DFT results

compound & symmetry & case & functional & remark & result \\
\hline
GeSb$_2$Se$_2$Te$_2$ & - & two-dimensional (2D) nanosheet & PET-OMAD-S (machine-learned potential) & doubtful: it includes the strain energy of another functional's geometry & enthalpy of formation -0.15 eV per atom \\
W2SnReS8 & P3m1 & - & PBE+D3(BJ) & - & calculated density 6.957 g/cm³; nearest-neighbor distance averaged over all atoms 2.446 Å; length of lattice vector a 3.279 Å; lattice constant c 23.81 Å; ⟨d⟩ from the Sn site to its 6 NNs 2.524 Å \\
cerium tin oxide (CeSnO$_4$) & C2/c & - & rSCAN & doubtful: it includes the strain energy of another functional's geometry & enthalpy of formation -2.78 eV per atom \\
AgGa2 & P4/mmm & - & PBEsol & - & enthalpy of formation -0.01 eV per atom \\